DFT results

HSE06 on r2SCAN geometries predicts that an O atom (bonded to 2 In and 1 Ga; 2.80 Å from the defect) at an O vacancy holding one H (charge +1; as H on metal; the missing O was bonded to 2 In and 1 Ga; nearest metals Ga at 1.9 Å, In at 2.1 Å, In at 2.5 Å, Ga at 3.5 Å and In at 3.5 Å) in InGaZnO4 quenched into the amorphous state at 270 K ps⁻¹ (remark: such values missed their lab check; a learned potential made the glass) has a ¹⁷O QCC (C_Q) of 3.04 MHz.